| crystal | system | functional | remark | result |
|---|---|---|---|---|
| substitutional nitrogen impurity (N_O) in amorphous InGaZnO$_{4}$ prepared by melt quenching at 270 K/ps | host O site with Ga/Zn/Zn/In neighbours originally at 1.90/1.98/2.05/2.19 Å | DFT-HSE06 | a learned potential made the glass; not checked against measurements, and a related check on crystals missed; the RPA puts such levels lower in energy; one site in one model | (−/+) thermodynamic transition level below the conduction band edge 0.82 eV |
| Cl on O's site in amorphous In-Ga-Zn oxide (In:Ga:Zn = 1:4:1) | at an O site originally bonded to Ga at 1.83 Å, Ga at 1.92 Å, Ga at 2.15 Å | HSE06 (relaxed in HSE06) | a learned potential made the glass; not checked against measurements; one site in one model; includes a lasting rearrangement of the glass | (−/+) thermodynamic transition level below the conduction band edge -0.51 eV |
| hydrogen interstitial (H_i) in a-In-Ga-Zn-O with In:Ga:Zn = 2:1:2 | number of atoms: 161, sample index: 3 | DFT-HSE06 | a learned potential made the glass; not checked against measurements; the RPA puts such levels lower in energy | position of the (+1/-1) defect level below the bottom of the conduction band (energetically most favourable site for each charge, hydride centres only at -1) -1.08 eV; +1/-1 transition level depth below the conduction band edge, from the global-minimum site of each charge state -0.77 eV |
| doubly H-occupied O vacancy in amorphous Ga$_{2}$O$_{3}$ | mean value over the sites | DD-PBE0 | a learned potential made the glass; not checked against measurements | (0/2+) thermodynamic transition level below the conduction band edge 0.75 eV; energy of the conduction band minimum relative to the (+2/0) transition level, after any downhill hop at each charge 0.84 eV |
| vacancy of N in free-standing monolayer h-BN | - | r²SCAN+rVV10 + SOC | the conduction band edge is a weakly bound state; such values missed their lab check | (0/+) thermodynamic transition level below the conduction band edge 3.17 eV; (−/0) thermodynamic transition level below the conduction band edge 0.97 eV |
| interstitial O$_{2}$ molecule in a-GaZnO with Ga:Zn = 1:2 | at a void-edge site hosting molecular O$_{2}$ (S = 1) at q = 0, neither O coordinated to a metal | DFT-r2SCAN | a learned potential made the glass; not checked against measurements, and a related check on crystals missed; one site in one model; includes a lasting rearrangement of the glass | (2−/0) thermodynamic transition level below the conduction band edge 0.34 eV; (−/0) thermodynamic transition level below the conduction band edge 0.41 eV; (2−/−) thermodynamic transition level below the conduction band edge 0.27 eV |